DFT results

When InSeI (Pnnm, No. 58) is calculated with HSE06+D3, the computed band gap is 1.63 eV.
When KZn2ScS4 (P-3m1) is calculated with HSE, the computed band gap is 2.73 eV.
When Sn3Ba (P63/mmc, No. 194) is calculated with r2SCAN+rVV10, the D_calc is 6.50 g/cm³, the energy relative to the most stable decomposition products is 4 meV/atom, the cohesive energy E_c is 3.70 eV per atom and the electronic DOS g(E_F) is 0.40 per eV per atom.
When K2PtI6 (I4/m) (start: r²SCAN) is calculated with derived from G0W0@r2SCAN, the computed absolute offset of the G₀W₀ energy gap E_g from 2.3 eV is 0.35 eV.